{"formula": "Co₃Ni₅", "sg": "I4̄m2, #119", "case": "cell parameters taken from Rh₃Ni₅", "xc": "HSE06 hybrid DFT", "magnetic moment per atom [μ_B/atom]": 1.2}
{"formula": "NaLi₂MoO₄", "sg": "I4̄2m, #121", "xc": "DFT (PBEsol)", "magnetic moment per atom [μ_B/atom]": 0.1}